First-principles data

RPBE//rev-vdW-DF2 predicts that the reaction cyclo[C(C(CH2)(CH3))CHCHC(CH3)CHCH]* → cyclo[C(C(CH2)2)CHCHC(CH3)CHCH]* + H* on Ru(10-15) has an ETS − EIS, with the adsorbed reactant as initial state of 0.77 eV and a saddle-point energy with respect to the gaseous reactant of -0.93 eV.

transition-state theory on r2SCAN+rVV10 gives dicarbonyl(cyclopentadienyl)(ethyl)ruthenium adsorbed on a full inhibitor layer of (dimethylamino)trimethylsilane (bound by SiMe3(NMe2) + H* → SiC3H9* + C2H7N; 2.8 per nm²) on a-SiO₂ slab with 4.1 surface OH per nm² (1.45 nm² supercell, gas pressure 10 Pa) (remark: not checked against measurements; one patch of a glass that a learned potential made; the slab has a lower form; with estimated vibrations) a log10 θ_mol,eq (fractional, non-reactive) at 250 °C of -9.1.